First-principles data

Task: estimate the hybrid DFT (HSE06) result for Ti on Si's site next to a vacancy of Si in 4H-SiC (P63mc) (4H polytype, charge -2, spin 1, on the hexagonal site of Si and the quasi-cubic site of Si, about Cs symmetry) (remark: such values missed their lab check; not corrected for spin contamination; values under 150 MHz may be the supercell's).
Answer: axial ZFS D_SS from the spin-spin interaction alone 1958 MHz and magnitude of the zero-field splitting parameter E (spin-spin contribution only) 18 MHz

Q: What does hybrid DFT (HSE06) give for aluminum at a substitutional site in diamond (C) (q = +1, S = 1, approx. C3v) (remark: such values missed their lab check; probably depends on the cell's size; not corrected for spin contamination)?
A: The axial ZFS D_SS from the spin-spin interaction alone is 1227 MHz and the magnitude of the zero-field splitting parameter E (spin-spin contribution only) is 0.00 MHz.